Computed values

crystal; system; functional; remark; ε(-1/-2) − E_VBM, 4H-SiC [eV]
C vacancy near the SiO₂/SiC (4H) interface on the polar faces, structure model 3; 3.2 Å into 4H-SiC from interface 2 (C face, (000-1), 4H-SiC/SiO₂), site bonded to 4 Si; HISS; "one site in one model; a metastable level in HSE06; the carrier is trapped on other atoms nearby; involves a charge that breaks a bond of the interface's own; the same calculation in HSE06 missed its lab check"; 2.97